- W (space group Im$\bar{3}$m, no. 229), randomly distributed Sb_W substitutional defects, N$_{defects}$/N$_{sites}$ = 12.0/100: GGA-PBEsol RMS atomic displacement from lattice sites 0.08 Å, maximum principal strain relative to the perfect crystal at equal volume, in any cell, ±2 percentage points 0.2 %